Computed values

When rhombohedral ZnIn$_{2}$Mo$_{3}$N$_{6}$ in R3m, #160 is calculated with r2SCAN+rVV10, the energy width of the hyperbolic regime is 0.18 eV, the chroma C* is 4, the lightness L* is 69, the a* (+ red, − green) is -4, the b* is 0.0 and the smallest principal plasma frequency ħω_p is 1.06 eV. We ran r2SCAN on the (100) tetragonal tellurium(II) oxide surface in P4$_{2}$/mmc, #131 (remark: perhaps lowered by a distortion) and found that its surface formation energy is 0.00 J/m^2.